Calculated properties

LaLiI₂ (P6₃/mmc, hexagonal) by r2SCAN+rVV10 -> net moment 0.0 μB/atom